{"formula": "Ga4MgO7", "sg": "C2/c, #15", "case": "F on the O site, site 8f at 0.1 0.24 0.61, in the growth that favours it most", "xc": "r²SCAN with HSE06 band edges", "formation energy ΔEf with the Fermi level at the center of the bandgap [eV]": -0.23}
{"formula": "PtN2", "sg": "Pa-3", "case": "P on N's site, in equilibrium with the phases into which the crystal would decompose", "xc": "r²SCAN with HSE06 band edges", "formation energy ΔEf with the Fermi level at the center of the bandgap [eV]": 1.28}
{"formula": "Mg2SeTe", "sg": "Cm, #8", "case": "N on the Te site, site 2a at 0.67 0 0.53, in the growth that favours it most", "xc": "r²SCAN+rVV10 with HSE06 band edges", "remark": "further charges may be stable", "formation energy ΔEf with the Fermi level at the center of the bandgap [eV]": 1.51}
{"formula": "α-Bi2O11Ti4", "case": "Pb on the Bi site, in the growth that favours it most", "xc": "r²SCAN with HSE06 band edges", "remark": "further charges may be stable", "formation energy ΔEf with the Fermi level at the center of the bandgap [eV]": 0.29}
{"formula": "Ba2O8Sn3", "sg": "C2/m, #12", "case": "Sn-on-Ba antisite, in the growth that favours it most", "xc": "r²SCAN with HSE06 band edges", "remark": "further charges may be stable", "formation energy ΔEf with the Fermi level at the center of the bandgap [eV]": 0.21}
{"formula": "GeS2", "sg": "I-42d, #122", "case": "S-on-Ge antisite, in the growth that favours it most", "xc": "r²SCAN with HSE06 band edges", "formation energy ΔEf with the Fermi level at the center of the bandgap [eV]": 2.42}
{"formula": "CuAl3As2Se2", "sg": "P-4m2", "case": "Mg on Al's site, site 2f at 0.5 0.5 0.25, in the growth that favours it most", "xc": "r²SCAN with HSE06 band edges", "formation energy ΔEf with the Fermi level at the center of the bandgap [eV]": 0.57}
{"formula": "BaGa4O7", "sg": "Pmn21, #31", "case": "Ga self-interstitial, in the growth that favours it most", "xc": "r²SCAN with HSE06 band edges", "remark": "further charges may be stable", "formation energy ΔEf with the Fermi level at the center of the bandgap [eV]": 0.13}